P substituting for Ti at the (113) twin boundary in C54 TiSi₂, 1.4 solutes/nm², a < b < c setting by RPBE (remark: not checked against measurements) -> E_seg at the most stable site vs. the same site type in bulk TiSi₂ (negative if bound) -2.15 eV